DFT-HSE06 run on baddeleyite-type HfO2, N–vacancy complex (N_O–V_O), charge 0, spin 1/2, on the O site with 4 Hf at a mean 2.20 Å and the O site with 3 Hf at a mean 2.08 Å, about C1 symmetry, nucleus: Hf with 6 O at 2.06 to 2.25 Å and 1 N at 2.19 Å, 6.16 Å from the atom with the most spin (remark: hardly checked against measurements for such a metal; the orbital term is left out, and may be large; the isotropic part lacks core polarization) finished: ¹⁷⁷Hf A-tensor eigenvalue of smallest magnitude = 17.8 MHz, ¹⁷⁷Hf A-tensor eigenvalue of intermediate magnitude = 18.4 MHz, ¹⁷⁷Hf principal hyperfine coupling constant (largest in magnitude) = 20.6 MHz